LiGaS$_{2}$ (I$\bar{4}$2d), (110) face, film 6.0 angstroms in thickness; GGA-PBE; mean distance to the nearest neighbour 2.280 Å; distance between the film's outermost nuclei 4.423 Å; shortest distance between two atoms 2.168 Å
ordered InTe$_{0.5}$Se$_{0.5}$ (R3m); PW91 (remark: doubtful: the gap is so narrow that the bands may be inverted); mean electron mass 0.07 m_e
BiTeI (P3m1), sheet, 1 layer; DFT-LDA; calculated smallest direct gap 1.847 eV; vs measured: bulk BiTeI (P-3m1): band gap = 0.38 eV
Cd4SSe3 (P3m1), neutral Cd vacancy (site 3 of 4), 32-atom cell, from the pure elements; r2SCAN meta-GGA; defect formation energy 3.78 eV
CdBiS$_{2}$Br (C2/m), (100) face, film 13.2 angstroms in thickness; GGA-PBE; calculated smallest direct gap 0.897 eV
B2 HfRu, (110) face, film 9.1 angstroms in thickness; GGA-PBEsol; density of states within about 0.2 eV of the Fermi level 0.583 states/eV per atom
PdPtCu$_{6}$ (Fm$\bar{3}$m); EAM (force field); shear modulus (Hill average) 43.84 GPa; Young's modulus (Hill average) 118.2 GPa; highest zone-centre vibration of the computed cell 278.8 cm⁻¹; energy of mixing from PtCu3 and PdCu3 in the Pm-3m structure 18.42 meV/atom
ordered Cd$_{0.5}$Zn$_{0.5}$Br$_{2}$ (C2/m), free-standing 2D crystal, layer count 1; HSE06@PBE; ionization energy 7.85 eV
MoSeTe (P6$_{3}$mc), free-standing 2D crystal, layer count 1; WC; calculated band gap 1.37 eV
Cs2Na2TeS (P4mm), Sb substituting for S, 1 in 4; PET-OMat-S (machine-learned potential); substitution energy 2.39 eV
NiCo$_{2}$Ge$_{2}$ (P3m1), neutral B at an interstitial site (B$_\text{i}$), vs. pure elements, 30 atoms/cell; DFT-LDA; defect formation energy 0.27 eV
GeAs$_{3}$ (Im$\bar{3}$m); GGA-PBEsol (remark: doubtful: the cell and its end members may not have kept one structure); energy of mixing from Ge and As in the Pm-3m structure -40.63 meV/atom
Al$_{4}$In$_{2}$Ga$_{2}$Te$_{3}$Se$_{5}$ (Pm); MACE-MPA-0+D3(BJ) (machine-learned potential); energy of formation -0.48 eV/atom
Te$_{2}$GeO$_{6}$ (P2$_{1}$/c); SevenNet-0 (machine-learned potential); energy of formation -1.28 eV/atom
MgSiN$_{2}$, film with its surfaces parallel to the (110) planes, around 10 Å in thickness, indices relative to the ordered structure's axes, outermost Mg exchanged for Be; HSE06@PBE; ionization energy 7.24 eV
GaAl$_{2}$N$_{2}$As (P2$_{1}$), (100) face, film 5.2 angstroms in thickness; HSE06@PBE; calculated smallest direct gap 2.551 eV
MgAs$_{2}$O$_{6}$ (P4$_{2}$/mnm), (100) face, film 8.9 angstroms in thickness; r2SCAN meta-GGA; electron affinity 6.39 eV
FeSb$_{2}$ (Pnnm), (010) face, film 12.9 angstroms in thickness; SevenNet-l3i5 (machine-learned potential); surface energy 0.71 J/m2
SnS$_{2}$ (Fd$\bar{3}$m); GGA-PBEsol; energy of formation -0.44 eV/atom; vs measured: SnS2 (hexagonal, P-3m1): formation enthalpy = -153.6 kJ/mol (298.15 K)
KLaO$_{2}$ (R$\bar{3}$m), neutral K vacancy (V$_\text{K}$), 28-atom supercell; GGA-PBEsol; mean outward shift of the defect site's first shell of neighbours 0.121 Å; largest shift of a host atom 0.129 Å
ZrGe$_{2}$Si$_{3}$N$_{8}$ (C2/m); GGA-PBE (remark: doubtful: the cell and its end members may not have kept one structure); energy of mixing from Ge3Si3N8 and Zr3Si3N8 in the R-3m structure 62.79 meV/atom
HfZrCu (I4mm), (100) face, film 4.7 angstroms in thickness; GGA-PBEsol; work function 3.61 eV
CaCuAlSb$_{2}$ (P3m1), (11$\bar{2}$0) face, film 8.8 angstroms in thickness; GGA-PBE; calculated smallest direct gap 0.702 eV
BiSbSe$_{2}$Te (R3m), free-standing 2D crystal, number of layers: 3; PBE+D3(BJ) (remark: doubtful); electron affinity 5.39 eV